DFT results

CsRbGa₂O(BO₃)₂ (space group C222₁) | r²SCAN | average surface energy of the equilibrium crystal shape: 0.32 J/m² | surface area fraction of the dominant form on the equilibrium crystal shape: 72 % | particle flatness (Wulff model): 4.93 | elongation of the Wulff shape: 1.1 | Wulff shape sphericity Ψ: 0.60 | formation energy of a 5-nanometer particle: -2.216 eV/atom